DFT-PBEsol gives the Fe3As(0001) surface (P6_3/mmc, #194) (film thickness 6.3 Å) a magnetic moment of 1.6 μB per atom.
PET-OMAD-S (machine-learned potential) predicts that HfSe4 (P4/mcc, #124) has an atomic volume of 24 Å3/atom.